PET-OMat-S (machine-learned potential) predicts that the Pb_Ga defect in yttrium rhodium gallium germanide Y2Rh3GaGe4 in #115 (substitution level 1/4) has a substitution energy of 1.5 eV. GAM gives HfTiMn2Cu8Ga4 in #139 a calculated band gap of 0.0 eV. PET-MAD-S 1.6 (machine-learned potential) gives a neutral As-on-Sb antisite (site 1 of 4) in In5GaAs2Sb4 in Pm (24-atom cell, from the pure elements) a formation energy of -0.2 eV. AM05 gives a neutral Sc vacancy in ScAgZrSe4 in Imma (28-atom cell) a calculated widest gap near the Fermi level of 0.325 eV and a calculated gap between filled and empty levels of 0.000 eV.